Calculated properties

TiSiN2O (Cc, monoclinic), neutral vacancy on the O sublattice (V_O), 30-atom simulation cell, with respect to the elemental phases | SevenNet-l3i5 (machine-learned potential) | E_f: 6.21 eV
TiSi3O8 (P2/m, monoclinic), Ti-site Nb (Nb_Ti), site fraction 1/4 | DFT-PBEsol | cell parameter a: 4.312 Å | b: 2.730 Å | c lattice constant: 8.698 Å | doped-site bond distance d_avg, averaged over the 6 nearest neighbours: 1.968 Å | volume change per atom: 0.854 %
WMoGeSi3 (Amm2, orthorhombic) | DFT-PBEsol (remark: doubtful: it includes the strain energy of another functional's geometry) | formation energy from the elements: -0.40 eV atom⁻¹
InSb (indium antimonide), (110) face, t_film = 13.8 Å | DFT-PBEsol | surface energy σ: 0.44 J m-2